Simulation summary

one-shot HSE06 on r2SCAN+rVV10 orbitals and geometries run on a free-standing (001) film of 12 cation layers cut from tetragonal (P42/nmc) ZrO2, indexed on a 3.6 × 3.6 × 5.2 Å cell, bare (remark: not checked against measurements; the k-mesh can miss a band edge) finished: two-surface average ionization energy (IE) = 8.37 eV, EA (average of both surfaces) = 3.24 eV, calculated bandgap energy (counting any surface states) = 5.13 eV
HSE06 on r2SCAN+rVV10 geometries run on brookite TiO2(010) (Pbca, free-standing slab, 4 cation layers), bare slab, Miller indices for a 9.2 × 5.4 × 5.1 Å cell (remark: this method missed its lab check; the k-mesh can miss a band edge) finished: IE from the bulk valence band edge (two-face mean) = 8.07 eV
one-shot HSE06 on r2SCAN+rVV10 orbitals and geometries run on free-standing (001) slab of monoclinic (P21/c) Hf0.5Zr0.5O2 with 3 cation layers, alternating Hf and Zr planes, bare surfaces (remark: this method missed its lab check; it may have no barrier to the lower form; only metastable; the k-mesh can miss a band edge) finished: ionisation energy from the bulk band edge (face with the higher vacuum level) = 8.48 eV, bulk-referenced IP of the surface with the lower vacuum energy = 8.19 eV
one-shot HSE06 on r2SCAN+rVV10 orbitals and geometries run on a free-standing (111) film of 8 cation layers cut from monoclinic (P21/c) HfO2, with 4 H2O taken up on each face per 49 Å² cell (remark: this method missed its lab check; sensitive to the arrangement of H; the k-mesh can miss a band edge) finished: IE from the bulk valence band edge (two-face mean) = 7.05 eV
r2SCAN+rVV10 run on a free-standing (0001) film of 4 cation layers cut from wurtzite (P63mc) ZnO, bare, faces named by its polarization as cut (remark: not checked against measurements; the film left that phase as it relaxed, and what it became depends on the search; the k-mesh can miss a band edge) finished: IP of the P+ surface = 5.30 eV, ionisation potential at the negatively polarised face = 5.30 eV, EA of the positively polarized surface = 3.66 eV, Eea (negatively polarised face) = 3.66 eV, calculated bandgap energy (counting any surface states) = 1.64 eV
one-shot HSE06 on r2SCAN+rVV10 orbitals and geometries run on t-ZrO2 (101) slab in vacuum (P42/nmc, 6 cation layers), indexed with a = 3.6 Å, b = 3.6 Å, c = 5.2 Å, no adsorbates, Al-doped in the first cation layer, 2 Al on Zr sites and 1 O vacancy per 45 Å² cell (remark: not checked against measurements; the k-mesh can miss a band edge) finished: IE (dopant-side face) = 7.96 eV, ionisation energy of the far face = 7.89 eV, electron affinity of the surface near the dopants = 2.47 eV, electron affinity Eea of the film face away from the dopants = 2.39 eV, calculated bandgap energy (counting any surface states) = 5.49 eV
one-shot HSE06 on r2SCAN+rVV10 orbitals and geometries run on a free-standing (110) film of 3 cation layers cut from zinc blende (F-43m) GaN, indexed on a 4.5 × 4.5 × 4.5 Å cell, bare (remark: this method missed its lab check; the k-mesh can miss a band edge) finished: IE from the bulk valence band edge (two-face mean) = 6.54 eV
one-shot HSE06 on r2SCAN+rVV10 orbitals and geometries run on a free-standing (100) film of 12 cation layers cut from rock salt (Fm-3m) AlN, bare (remark: this method missed its lab check; the k-mesh can miss a band edge) finished: IE from the bulk valence band edge (two-face mean) = 5.41 eV
one-shot HSE06 on r2SCAN+rVV10 orbitals and geometries run on free-standing SnO2(001) thin film (rutile, P42/mnm, 3 cation layers), bare surfaces (remark: not checked against measurements; the k-mesh can miss a band edge) finished: two-surface average ionization energy (IE) = 7.37 eV